{"formula": "CoIr2Ge4", "sg": "C2/m", "xc": "r²SCAN", "L* (CIELAB colour)": 74, "a* value": -1, "colour coordinate b*": 2, "colour coordinate C* (CIELAB)": 2}
{"formula": "YPt4Cu", "sg": "F-43m", "xc": "r²SCAN", "L* (CIELAB colour)": 81, "a* value": 0.00, "colour coordinate b*": -4, "colour coordinate C* (CIELAB)": 4}
{"formula": "Zn6As5", "sg": "R-3c", "xc": "r²SCAN", "L* (CIELAB colour)": 72, "a* value": -3, "colour coordinate b*": -5, "colour coordinate C* (CIELAB)": 6}
{"formula": "ZrNi3Si2", "sg": "P6/mmm", "xc": "r²SCAN", "L* (CIELAB colour)": 72, "a* value": 0.00, "colour coordinate b*": 0.00, "colour coordinate C* (CIELAB)": 0.00}